First-principles data

ScZnRhO4 in #74, +1.5% biaxial strain in the (100) plane by r2SCAN → first-shell Rh bond distance (max.) 2.080 Å, out-of-plane strain ε⊥ for the (100) orientation -1.356 %
RhO2F6 in #2, at 4 GPa by rVV10 → first-shell Rh bond distance (max.) 1.889 Å, (V − V0)/V0 -13.70 %